Computed values

Within r2SCAN+rVV10, tetragonal ZnSnP$_2$(100) on a tetragonal Si$_3$Ge(110) [diamond structure (100)] substrate is found to have a closest approach of atoms across the junction of 2.28 Å.